Within GGA-PBEsol, W3Ge2Si4 (Cm) (+0.75% biaxial strain in the (001) plane) is found to have a computed band gap of 0.00 eV. Within GGA-PBEsol, hexagonal FeCo₉ (P6̄m2) (+4.5% [11̄00] uniaxial strain, lateral dimensions fixed) is found to have a computed band gap of 0.00 eV.